Calculated properties

In3GaP3Sb (Pm) | PBEsol (remark: without LO-TO splitting) | ω_max(Γ) 321 cm⁻¹
AlNH2 (P3m1, no. 156) | DD-RSH-CAM | computed direct gap E_g,dir 7.736 eV
SnHg2Cd2S5 (Imm2, no. 44) | r²SCAN | hole eff. mass (directional harmonic avg.) 2.213 m₀
InAl5As3Bi3 (P3m1, no. 156), fixed InAl5As3Sb3 cell | HISS | computed E_gap 0.79 eV
Sn2TiS2Se4 (P-3m1, no. 164), biaxially strained by -1.5% in the (0001) plane | CAM-B3LYP | computed E_gap 3.13 eV
GeSi5C5Sn (P3m1), at 10 GPa | GFN1-xTB (tight binding) | DOS within ~0.4 eV of E_F 0.086 states/eV per atom
Heusler FeCo2Ge, +0.8% axial strain in the [111] direction | MACE-MPA-0 (machine-learned potential) | strain-induced change in total energy 0.781 meV per atom | stress along the uniaxial loading direction (positive for tension) 2.625 GPa
SrPtAl2 (R-3m, no. 166) | r²SCAN | ΔE_f -0.81 eV/atom